[r2SCAN] CrMnRuSi (Imm2): nearest neighbours (Cr–Mn) = 2.50 Å, nearest neighbours (Mn–Si) = 2.57 Å, nearest neighbours (Ru–Si) = 2.58 Å